Computed values

[r²SCAN] orthorhombic Pt4Ge (111) (space group Cmmm, orthorhombic): work function Φ = 5.18 eV
[r²SCAN] tetragonal KNb4O4N (001) (space group P4/mmm, tetragonal): work function Φ = 1.79 eV
[r²SCAN] tetragonal ZrAl2Ge (112) (space group I4/mmm, tetragonal): work function Φ = 4.04 eV
[GGA-PBEsol] tetragonal UCo2B2 (105) (space group I4/mmm, tetragonal), treated as non-magnetic: work function Φ = 3.74 eV
[r²SCAN] fluorite-type PtGa2 (110): work function Φ = 4.65 eV
[r²SCAN] orthorhombic Os2Ga5Si (001) (space group Fmmm, orthorhombic): work function Φ = 3.90 eV
[r²SCAN+rVV10] orthorhombic RaNbO3 (010) (space group Cmcm, orthorhombic): work function Φ = 2.44 eV
[r²SCAN] orthorhombic Ta3Ga2Si4 (331) (space group Fddd, orthorhombic): work function Φ = 4.44 eV
[r²SCAN] cubic MgRuAl2 (100) (space group Fm-3m, cubic): work function Φ = 3.66 eV
[r²SCAN] tetragonal Ta2Co5Rh (201) (space group P4/mmm, tetragonal): work function Φ = 4.91 eV
[r²SCAN] Nb8O (space group Fmmm), (012) surface: work function Φ = 4.28 eV
[r²SCAN] Sc3Ni (space group Pnma), (110) surface, no spin: work function Φ = 3.55 eV
[r²SCAN] monoclinic HfMo7 (111) (space group C2/m, monoclinic): work function Φ = 3.85 eV
[r²SCAN] tetragonal Mg3In4Ga (110) (space group I4/mmm, tetragonal): work function Φ = 3.93 eV
[r²SCAN] monoclinic LaNb2O6 (20-1) (space group C2/m, monoclinic): work function Φ = 3.51 eV
[r²SCAN+rVV10] hexagonal Mo2N3 (0001) (space group P6_3/mmc, hexagonal): work function Φ = 7.09 eV
[r²SCAN] rhombohedral BiTe (0001) (space group R-3m, rhombohedral): work function Φ = 5.26 eV
[r²SCAN] monoclinic ScZrCo2Si2 (100) (space group P2_1/m, monoclinic): work function Φ = 2.74 eV
[r²SCAN] RhPt4 (space group I4/m), (121) surface: work function Φ = 5.57 eV
[r²SCAN] monoclinic Na3Li4SrAg2Mg2Te8 (401) (space group C2/m, monoclinic): work function Φ = 4.97 eV
[r²SCAN] IrPtCu2Be4 (space group I4/mmm), (001) surface: work function Φ = 4.62 eV
[r²SCAN] AuScW2N4 (space group R-3m), (01-12) surface: work function Φ = 4.06 eV
[r²SCAN] orthorhombic HfFeCo (013) (space group Imma, orthorhombic): work function Φ = 4.01 eV
[r²SCAN] NaZr6N3S6 (space group P-31m), (0001) surface: work function Φ = 3.26 eV